DFT results

Compound & System & Functional & Result \\
\hline
gaseous Si(SiH3)2⁺ & doublet, cation of: bis(silyl)silicon & ωB97X-D3(BJ) & q$_{Hirshfeld}$(central Si) 0.46 e; Hirshfeld charge on each silyl ligand 0.27 e; Hirshfeld spin population on the central Si atom 0.74; Hirshfeld spin population on each silyl ligand 0.13 \\
gaseous i-Si4H10 & name: isotetrasilane & ωB97X-D3(BJ) & q$_{Hirshfeld}$(central Si) 0.04 e; net Hirshfeld charge on the single-atom hydrogen ligand of the central silicon -0.06 e; Hirshfeld charge on each silyl ligand 0.00 e \\
gaseous SiMe(OSiH3) & name: methyl(siloxo)silicon & ωB97X-D3(BJ) & q$_{Hirshfeld}$(central Si) 0.29 e; Hirshfeld charge on the CH₃ ligand -0.11 e; Hirshfeld charge on the siloxo ligand -0.18 e \\
gaseous SiF2(OSiMe3)⁺ & singlet, rearranged, cation of: difluoro(trimethylsiloxo)silicon & ωB97X-D3(BJ) & q$_{Hirshfeld}$(central Si) 0.62 e; Hirshfeld partial charge on each fluorine atom -0.18 e \\
gaseous SiH2(SiMe3) & name: dihydrido(trimethylsilyl)silicon & ωB97X-D3(BJ) & q$_{Hirshfeld}$(central Si) 0.09 e; Hirshfeld charge per terminal H on the central Si atom -0.08 e; Hirshfeld charge on the trimethylsilyl ligand 0.06 e; Hirshfeld spin population on the central Si atom 0.81; Hirshfeld ρ$_s$ per terminal H at the central Si 0.04; Hirshfeld spin population on the trimethylsilyl ligand 0.12 \\
gaseous SiMe(OSiH3)⁻ & doublet, anion of: methyl(siloxo)silicon & ωB97X-D3(BJ) & q$_{Hirshfeld}$(central Si) -0.27 e; Hirshfeld charge on the CH₃ ligand -0.28 e; Hirshfeld charge on the siloxo ligand -0.45 e; Hirshfeld spin population on the central Si atom 0.79; Hirshfeld spin population of the methyl group 0.10; Hirshfeld spin population on the siloxo ligand 0.12 \\